| formula | symmetry | functional | result |
|---|---|---|---|
| Ti2Pt9Ga | P4/mmm | r²SCAN | unscreened free-carrier plasma energy ħω_p 2.89 eV; solar absorptance of an opaque sample 39 %; luminous transmittance of a 10 nm thick film 9 %; hyperbolic spectral bandwidth Δ(ħω) 0.00 eV; mean imaginary dielectric constant ε₂ due to interband transitions at wavelengths of 800 to 2500 nm 37 |
| CaY2Pd3 | P4/mmm | r²SCAN | unscreened free-carrier plasma energy ħω_p 5.59 eV; lowest plasmon frequency 10.08 eV; quasi-static Q_LSPR (−ε1/ε2) at 633 nm 0.97; solar absorptance of an opaque sample 37 %; luminous transmittance of a 10 nm thick film 49 %; hyperbolic spectral bandwidth Δ(ħω) 0.00 eV |